Computed values

Task: estimate the PBEsol result for Nb3B4 (space group Immm) (remark: not checked against measurements).
Answer: Fermi surface area summed over both spins 29.8 Å⁻², mean Fermi velocity 7.09 ×10⁵ m/s and density of states at the Fermi level 0.287 states/(eV atom)